Computed values

- perovskite cesium calcium fluoride: DFT-PBE calculated Eg 7.28 eV
- HZO in P-4m2, #115, +2.4% equibiaxial strain in (100): HSE06@PBE calculated Eg 6.25 eV
- ScAlN2 in P4/mmm, #123, -2% equibiaxial strain in (001): WC calculated Eg 0.53 eV
- SnSiO4 in Cmmm, #65, -3% equibiaxial strain in (100): GW (G₀W₀@LDA) calculated Eg 4.88 eV